Calculated properties

With r2SCAN molecular dynamics, we obtain for the recoil ejection of OH from the surface of amorphous SiO2 with 2.1 OSiMe3 and 2.1 OH per nm² (kick along the outward normal to the group OH as a whole, which has 1 O-Si bond to the surface and whose O lies 4.09 Å below the highest atom, 1.45 nm² cell at 0 K, one trajectory after a recoil of 8.33 eV) (remark: may be off, as the trajectory didn't conserve energy well; a learned potential made the glass) a restoring force on OH at 200.13 fs of 0.05 eV/Å, a restoring force on OH at 288.63 fs of -0.02 eV/Å, a restoring force on OH at 366.63 fs of -0.08 eV/Å, a restoring force on OH at 428.13 fs of -0.01 eV/Å, a restoring force on OH at 486.63 fs of 0.04 eV/Å and a restoring force on OH at 557.13 fs of -0.01 eV/Å.